{"compound": "La2Sb2O4I3Br", "space_group": "I4mm", "method": "evGW0@PBEsol", "calculated bandgap energy [eV]": 2.21}